LAK on r2SCAN geometries run on low-density amorphous InGaZnO4 (5.53 g/cm³), Ga atom (bonded to 4 O at 1.82 to 1.89 Å) (the lower in coupling of 2 such), melt-quench model no. 6, without defects (remark: such values missed their lab check; a learned potential made the glass; the sign means little, as η is near 1) finished: ⁷¹Ga quadrupolar coupling constant C_Q = 13.9 MHz